First-principles data

According to transition-state theory on ωB97M-V//r²SCAN+rVV10, the reaction Si-H* + SiMe3Cl → Si-SiMe3* + HCl (ligand exchange on a hydrogen-ended surface) on Si(100)-(2×1)-H with singly H-terminated dimer atoms (1.18 nm² cell) (remark: not checked against measurements) has a log10 of the rate constant in s⁻¹ from the adsorbed state at 300 °C of -5.5 and a log10 of the rate constant in s⁻¹ from the adsorbed state at 400 °C of -2.9. At the transition-state theory on RPBE//r²SCAN+rVV10 level, the reaction AsH2C(CH3)3(g) → AsHC(CH3)3* + H* (dissociative adsorption) at the two atoms of one dimer (bare Ge and bare Ge) on otherwise H-covered Si(001) with a (2×1) reconstruction (2.36 nm² cell) (remark: r2SCAN+rVV10 missed its lab check on barriers) shows a log10 of the rate constant in s⁻¹ from the adsorbed state at 400 °C of 8.8 and a log10 of the rate constant in s⁻¹ from the adsorbed state at 600 °C of 9.7. At the transition-state theory on r²SCAN+rVV10 level, the etch step (*O)3SiF + H2O(g) + H2O(g) → (*O)2SiF(OH) + *OH + H2O(g) (H2O breaking the Si-O back bond, with a second H2O as the proton's relay) on hydroxylated (101) face of α-cristobalite (SiO$_2$) bearing 4.9 Q³ silanols per nm² (1.63 nm² cell) (remark: this method missed its lab check on barriers; the products lie above the transition state) shows a log10 of the rate constant in s⁻¹ for reaction from the adsorbed state at 25 °C of -10.7, a log10 of the rate constant in s⁻¹ for reaction from the adsorbed state at 250 °C of -1.5 and a log10 of the rate constant in s⁻¹ for reaction from the adsorbed state at 600 °C of 3.3. According to transition-state theory on ωB97M-V//r²SCAN+rVV10, the reaction Ge-H* + Hf(NMe2)4 → Ge-Hf(NMe2)3* + HNMe2 (ligand exchange on a hydrogen-ended surface) on Ge(100)-(2×1), with one H on each dimer atom (1.28 nm² cell) (remark: not checked against measurements) has a log10 of the rate constant in s⁻¹ from the adsorbed state at 100 °C of 5.9, a log10 of the rate constant in s⁻¹ from the adsorbed state at 200 °C of 7.3, a log10 of the rate constant in s⁻¹ from the adsorbed state at 300 °C of 8.3 and a log10 of the rate constant in s⁻¹ from the adsorbed state at 400 °C of 8.9. According to transition-state theory on rev-vdW-DF2//r²SCAN+rVV10, the etch step *RuO + *O → RuO2(g) (the Ru is an adatom, and takes O from the terrace) on Ru(0001) with a terrace O density of 4.0 per nm² (1.01 nm² cell) (remark: not checked against measurements; the products lie above the transition state) has a decimal logarithm of the rate constant for surmounting the barrier (s⁻¹) at T = 25 °C of 5.7, a decimal logarithm of the rate constant for surmounting the barrier (s⁻¹) at T = 250 °C of 8.9 and a decimal logarithm of the rate constant for surmounting the barrier (s⁻¹) at T = 600 °C of 10.5.